compound & functional & result \\
\hline
B-for-Si substitution in layer 2 of a-Ti$_{0.50}$Si$_{0.50}$/Si interface sample 7 (site 4, NN: 1 Ti + 4 Si) & HSE06 (our DFT code, unrelaxed) & impurity segregation energy from the bulk -0.46 eV; change in n-type Schottky barrier height 0.298 eV \\
Σ19(331) copper grain boundary containing an interstitial sulfur impurity at site 1 & LDA (SIESTA, on a learned potential's structure, single-ζ) & RA product 0.899 fΩ m² \\
oxygen on a monolayer of Al on Ir on Al(111) & the mean of r2SCAN and BEEF-vdW & adsorption energy E$_{ads}$ of O at 1/4 monolayer -4.64 eV; E$_{ads}$(O) from 1/4 to 1/2 ML -4.67 eV; differential E$_{ad}$ of O (θ from 1/2 to 1 ML) -5.31 eV; adsorbate-induced work function change at 1/4 ML 0.20 eV; out-of-plane O vibration frequency at 1/4 monolayer 451 cm-1; swap energy of the two topmost layers of the oxygen-covered surface 2.4 eV/atom \\
O$_{2}$ on O-covered Ru(0001) (θ$_{O}$ = 3/4 ML) at a strain of +2% & the mean of r2SCAN and BEEF-vdW & O$_{2}$ dissociation energy barrier ΔE‡ 0.07 eV; dissociative chemisorption energy ΔE$_{diss}$ of O$_{2}$ -3.35 eV; work function before O$_{2}$ adsorption 6.50 eV \\
a Σ5(210) grain boundary in Rh with Cl for its roomy atom & r2SCAN & segregation energy per point defect -2.13 eV; grain boundary formation energy -0.64 J/m²; grain-boundary free volume 1.69 Å; RA product 0.665 fΩ m² \\
B for Si in plane 3 (site 2, with 4 Si as neighbours) at a contact of amorphous Hf0.50Si0.50 on Si, sample 1 & r2SCAN & volume change on adding the dopant -11.3 Å³; residual energy after dopant removal 0.0012 eV; absolute residual volume change after dopant removal 0.21 Å³ \\
oxygen on two atomic layers of iridium supported on the (0001) face of ruthenium (strain -4.2%) & the mean of r2SCAN and BEEF-vdW & adsorption energy E$_{ads}$ of O at 1/4 monolayer -1.40 eV; E$_{ads}$(O) from 1/4 to 1/2 ML -0.86 eV; adsorbate-induced work function change at 1/4 ML 0.31 eV; out-of-plane O vibration frequency at 1/4 monolayer 549 cm-1; swap energy of the two topmost layers of the oxygen-covered surface 0.00 eV/atom \\
Co Σ11(113) with B_i at GB site 1 & LDA (SIESTA, relaxed, basis: double-ζ polarised, mesh ang: 32, transmission mesh ang: 130) & RA product 0.467 fΩ m² \\
S for Si in the film (site 1, with 2 Ti and 2 Si as neighbours) at a contact of amorphous Ti0.50Si0.50 on Si, wide sample 9 & HSE06 (VASP, unrelaxed, k points: 2) & impurity segregation energy from the bulk -1.80 eV; change in n-type Schottky barrier height -0.084 eV \\
O/Pd(111) system after a total O$_{2}$ exposure of 3 L at T = 350 K & r2SCAN (VASP) & ΔE$_{ads}$ for the last O atoms to adsorb -1.59 eV; adsorption energy averaged over all adsorbed O atoms -1.61 eV \\
+1.4%-strained Ti/Ir/Pd(111) surface (one Ti layer) with adsorbed oxygen & r2SCAN (our DFT code, four layers) & adsorption energy E$_{ads}$ of O at 1/4 monolayer -7.01 eV \\
Ge jump along Si¹⁺→O→C (Si²⁺ replaced by C) in SiO$_{2}$/Si(110) interface structure A (crossing no. 10, θ(Si–O–Si) = 139°) strained by +4.2% & HSE06 (VASP, on a learned potential's structure) & diffusion barrier 1.84 eV \\
(10-15) GB in Ru with O inserted in interstice 1 & r2SCAN (VASP, on a learned potential's structure, cutoff ev: 450, mesh ang: 32, semicore: True) & segregation energy per point defect -2.29 eV \\
+4%-strained Ru/Os/Pd(111) surface (one Ru layer) with adsorbed oxygen & the mean of r2SCAN and BEEF-vdW & adsorption energy E$_{ads}$ of O at 1/4 monolayer -3.10 eV; E$_{ads}$(O) from 1/4 to 1/2 ML -2.41 eV; differential E$_{ad}$ of O (θ from 1/2 to 1 ML) -2.05 eV; adsorbate-induced work function change at 1/4 ML 0.44 eV; out-of-plane O vibration frequency at 1/4 monolayer 428 cm-1; swap energy of the two topmost layers of the oxygen-covered surface 0.12 eV/atom \\
phosphorus dopant replacing silicon at site 1 of atomic plane 1 (coordinated by 4 Si) at the interface between silicon and amorphous Ti$_{0.33}$Si$_{0.67}$, sample 3 & HSE06 (VASP, unrelaxed, k points: 2) & impurity segregation energy from the bulk -0.65 eV; change in n-type Schottky barrier height -0.492 eV \\
Σ = 13 (510) CSL boundary in copper (second configuration) containing a loose-site vacancy and a tight-site vacancy & r2SCAN & segregation energy per point defect -1.07 eV; grain boundary formation energy 1.165 J/m²; grain-boundary free volume 0.273 Å; RA product 0.143 fΩ m² \\
O/W(110) system after a total O$_{2}$ exposure of 16.9 L at T = 300 K & kinetic Monte Carlo on r2SCAN (VASP) & θ$_{O}$ 0.35 ML \\
O/Mo(110) system after a total O$_{2}$ exposure of 5 L at T = 300 K & kinetic Monte Carlo on BEEF-vdW (VASP) & θ$_{O}$ 0.65 ML \\
Σ5(210) GB in Mo with O substituted at the compressed site & r2SCAN (our DFT code, on a learned potential's structure, grain ang: 15, mesh ang: 45, relaxed ang: 10) & segregation energy per point defect -2.94 eV \\
a (10-15) grain boundary in Ru with C in hole 1 and C in hole 3 and O for its tight atom & r2SCAN (our DFT code, on a learned potential's structure, cutoff ev: 650, mesh ang: 32) & segregation energy per point defect -1.41 eV \\
aluminum dopant replacing silicon at site 1 of atomic plane 3 (coordinated by 4 Si) at the interface between silicon and amorphous Ti$_{0.50}$Si$_{0.50}$, sample 11 & r2SCAN (our DFT code, unrelaxed, k points: 2) & impurity segregation energy from the bulk -0.63 eV; change in n-type Schottky barrier height 0.298 eV \\
substitutional gallium dopant at the a-Ti$_{0.50}$(Si,Ge)0.50-on-Si$_{0.5}$Ge$_{0.5}$ contact (wide sample 7, atomic layer 2, Si site 1, neighbouring atoms: 2 Ge and 2 Si) & HSE06+SOC & impurity segregation energy from the bulk -0.81 eV; change in n-type Schottky barrier height 0.129 eV \\
selenium dopant replacing silicon at site 1 of atomic plane 1 (coordinated by 4 Si) at the interface between silicon and amorphous Ti$_{0.33}$Si$_{0.67}$, sample 2 & r2SCAN (VASP, unrelaxed) & impurity segregation energy from the bulk -1.26 eV; change in n-type Schottky barrier height -0.350 eV \\
oxygen on a monolayer of Pt on Ir(111), after 100 L of O2 at 300 K & kinetic Monte Carlo on BEEF-vdW (VASP) & θ$_{O}$ 0.00 ML \\
Σ27(115) grain boundary in Rh with B at interstitial site 1 & r2SCAN & grain-boundary free volume 0.503 Å; RA product 0.421 fΩ m² \\
oxygen on Pt(111), after 30 L of O2 at 200 K & kinetic Monte Carlo on BEEF-vdW (VASP) & θ$_{O}$ 0.01 ML \\
Σ5(210) Cu GB with C_i at site 3 & LDA (SIESTA, on a learned potential's structure, single-ζ) & RA product 0.636 fΩ m² \\
Σ5(210) Co GB with S_i at site 1 & r2SCAN (our DFT code, cutoff ev: 600, lead ang: 30, mesh ang: 32, transmission mesh ang: 130) & RA product 1.324 fΩ m² \\
Rh Σ9(221) grain boundary with B, C and S at interstitial sites 1, 2 and 3 respectively & r2SCAN (CP2K, on a learned potential's structure, mesh ang: 28, transmission mesh ang: 130) & RA product 0.818 fΩ m² \\
phosphorus dopant replacing silicon at site 1 of atomic plane 4 (coordinated by 4 Si) at the interface between silicon and amorphous Co$_{0.50}$Si$_{0.50}$, sample 1 & r2SCAN & volume change on adding the dopant -1.84 Å³; residual energy after dopant removal 0.00038 eV; absolute residual volume change after dopant removal 0.13 Å³ \\
H$_{3}$Si-GeH$_{3}$ bond activation by insertion of CHF & CCSD(T) at the basis limit & insertion barrier ΔE‡ 6.61 kJ/mol; ΔE$_{r}$ -317.70 kJ/mol; singlet-to-triplet excitation energy of the inserting species 66.52 kJ/mol \\
O–V–CH$_{2}$ pathway for oxygen migration in a-SiO$_{2}$ containing an oxygen vacancy (vanadium in place of Si⁴⁺, CH$_{2}$ in place of O, around site 63, Si–O–Si angles of 127° and 147°) & PET-MAD (a learned potential) & E$_{final}$ − E$_{initial}$ for the jump -3.59 eV; diffusion barrier 0.16 eV \\